Simulation summary

Calculations on In₃Ga₃NP₄As (P1) with r²SCAN+D3(BJ)-ATM yield a V/N of 21 Å3/atom.

Calculations on CaLi₄As₂ (C2/m) with r2SCAN yield a V/N of 18 Å3/atom.

Calculations on CoAl (P2₁3) with PBEsol yield a V/N of 12 Å3/atom.

Calculations on Ba₄Ca₄Zn₃Cd (Cm) with PBEsol yield a V/N of 37 Å3/atom.

With PBEsol, we obtain for CdZnSe2 (Pmn21) a V/N of 25 Å3/atom.

With HSE06, we obtain for Ag₃AuSb₄Te₄ (Cm) (remark: doubtful: it relaxed to a cell whose proportions differ from the given one's by over 8%) a V/N of 29 Å3/atom.

With r2SCAN, we obtain for PdPtGe (P4/nmm) a V/N of 16 Å3/atom.

With PBEsol, we obtain for NaLiMgCoF₆ (R3) a V/N of 11 Å3/atom.

Calculations on Cu₄Si₂SeS₅ (Cm) with PET-OMAD-S (machine-learned potential) yield a V/N of 18 Å3/atom.

With PBEsol, we obtain for Rh₂Pt₃ (I4/mmm) a V/N of 14 Å3/atom.

With r2SCAN, we obtain for Zn4Cd2SnO8 (I4/mmm) a V/N of 12 Å3/atom.

With HSE06, we obtain for CaMg2PBi (P3m1) a V/N of 26 Å3/atom.

Calculations on Mg₄TeSeCl₄ (C2/m) with r²SCAN+D3(BJ) yield a V/N of 23 Å3/atom.

With PBEsol, we obtain for Mg₃CdPdPtCu₆ (R3m) a V/N of 15 Å3/atom.

Calculations on ScMnGe (Pnma) with HSE06 (remark: not the ground state) yield a V/N of 18 Å3/atom.

Calculations on VNiPd6 (P4/mmm) with SevenNet-l3i5 (machine-learned potential) yield a V/N of 15 Å3/atom.